First-principles data

Q: What does HSE06 hybrid DFT give for LiAlSiO4·H2O (Pna21)?
A: The computed bandgap is 6.7 eV.

Q: What does r2SCAN meta-GGA give for strontium thiogallate (SrGa2S4) (Cccm)?
A: The E_form is -1.4 eV/atom.

Task: estimate the r2SCAN+U result for CaNiScO4 (P21).
Answer: largest atom-resolved magnetic moment 1.01 μB, μ_0M_s 0.00 T and energy of the lowest non-ferromagnetic order relative to the ferromagnetic state -2 meV per magnetic atom

Q: What does r2SCAN meta-GGA give for a (101) slab of iron silicide Fe9Si (I41/a)?
A: The work function Φ is 4.2 eV.

Task: estimate the DFT (PBEsol) result for the vanadium nickel phosphide VNi3P3 (Pbam).
Answer: E_form -0.7 eV/atom

Task: estimate the r2SCAN meta-GGA result for CrIr2Ag (P4/mmm).
Answer: mass per unit volume 15.52 g/cm^3, energy above the convex hull of competing phases 42 meV/atom and DOS at EF 0.71 per eV per atom

Q: What does r2SCAN meta-GGA give for the osmium iridium boride Os12Ir5B17 (P-6m2)?
A: The shear modulus is 178.7 GPa and the Young's modulus (Y) is 460 GPa.

Task: estimate the r2SCAN+U+rVV10 result for Bi2FeO5 (P1) (remark: the magnetic order is undecided).
Answer: largest atom-resolved magnetic moment 3.86 μB, μ_0M_s 0.15 T and energy of the lowest non-ferromagnetic order relative to the ferromagnetic state -52 meV per magnetic atom

Q: What does r2SCAN+rVV10 give for the ytterbium yttrium iodide YbYI5 (Cmcm) (remark: the magnetic order is undecided)?
A: The largest atom-resolved magnetic moment is 0.11 μB, the μ_0M_s is 0.00 T and the absolute DOS spin polarization at EF is 73 %.

Q: What does r2SCAN+rVV10 give for the gallium tin oxide GaSnO2 (P-3)?
A: The atomic volume is 15 Å³ per atom.

Task: estimate the r2SCAN+DMFT at 600 K with a fixed double counting, paramagnetic result for the nickel palladium selenide Ni3Pd5Se (Amm2) (double counting: fixed, bands: r2scan, kelvin: 600).
Answer: band gap of the paramagnetic state from DMFT 0.0 eV, maximum single-axis long-lived local moment of the paramagnetic phase from DMFT 0.58 μB and maximum DMFT instantaneous local moment √⟨m_z²⟩ 1.04 μB

Q: What does r2SCAN+DMFT at 600 K with a fixed double counting, paramagnetic give for VSi3C4 (P-43m) (double counting: fixed, bands: r2scan, kelvin: 600)?
A: The band gap of the paramagnetic state from DMFT is 0.0 eV.

Task: estimate the r2SCAN, at 300 K with vibrations result for the cobalt aluminum oxide CoAl3O6 (R32).
Answer: equilibrium volume at 300 K (r2SCAN + phonons) 8.58 Å³ per atom

Task: estimate the r2SCAN meta-GGA result for LaV3SiBi (Pmm2).
Answer: mass per unit volume 7.04 g/cm^3, energy above the convex hull of competing phases 186 meV/atom, cohesive energy 4.74 eV/atom and DOS at EF 0.58 per eV per atom

Task: estimate the r2SCAN+rVV10 result for ZnSbCl7 (C2/c).
Answer: computed smallest direct band-gap energy Eg,dir 2.13 eV

Task: estimate the r2SCAN meta-GGA result for the barium iridium germanide BaIrGe3 (I4mm).
Answer: E_form -0.6 eV/atom

Task: estimate the r2SCAN meta-GGA result for Sr3WCr2MnCu2 (P-3m1).
Answer: E_form 0.1 eV/atom

Task: estimate the HSE06 hybrid DFT result for Li2FeP4O12 (Pnna) (remark: the magnetic order is undecided).
Answer: magnetization M 0.0 μ_B/atom

Task: estimate the r2SCAN meta-GGA result for K3Mn5Al2Ge2O18 (P1).
Answer: mass per unit volume 3.57 g/cm^3, energy above the convex hull of competing phases 39 meV/atom and cohesive energy 5.06 eV/atom

Task: estimate the r2SCAN meta-GGA result for MnFe2Pd intermetallic (P4/nmm).
Answer: mass per unit volume 8.55 g/cm^3, energy above the convex hull of competing phases 26 meV/atom, cohesive energy 4.41 eV/atom and DOS at EF 0.44 per eV per atom

Task: estimate the r2SCAN+rVV10 result for Tl2PbIn2Te3 (I4cm).
Answer: shear modulus 17 GPa and Young's modulus (Y) 43 GPa

Task: estimate the HSE06 hybrid DFT result for CaPtH6 (F-43m).
Answer: computed bandgap 4.3 eV

Q: What does r2SCAN+rVV10 give for ZnBe2Te3 (P31)?
A: The E_form is -0.5 eV/atom.

Q: What does r2SCAN+rVV10 give for Ga2SbAs3 (Cmc21)?
A: The mass per unit volume is 5.32 g/cm^3, the energy above the convex hull of competing phases is 55 meV/atom and the cohesive energy is 3.25 eV/atom.